Calculated properties

GaAlN<sub>2</sub> (gallium aluminum nitride) [Cm, no. 8], Cm-ordered, unlike-pair fraction 56% by PBEsol => relative energy taking the Cm atomic ordering with 50% unlike-species pairs as zero -0.398 meV atom⁻¹
In<sub>3</sub>P<sub>2</sub>As [Cm, no. 8], Cm-ordered, unlike-pair fraction 39% by PBEsol => relative energy taking the Cm atomic ordering with 50% unlike-species pairs as zero 1.573 meV atom⁻¹